Computed values

low-density non-crystalline InGaZnO₄ (mass density 4.75 g/cm³), O atom (bonded to 2 Ga and 1 Zn; 1.61 Å from the defect) at an O vacancy holding two H (charge +2; as one H on metal and a hydroxyl; the missing O was bonded to 1 Ga and 2 Zn; nearest metals Ga at 1.8 Å, Zn at 2.5 Å, Zn at 2.8 Å, In at 3.1 Å and Ga at 3.7 Å) by HSE06 on r2SCAN geometries (remark: such values missed their lab check; a learned potential made the glass) => ¹⁷O quadrupolar coupling constant C_Q 4.05 MHz